Formula, Space group, Case, Theory, Surface energy [J/m²]
Ga4SiS4, Pa-3, (111) face, DFT (r2SCAN), 0.67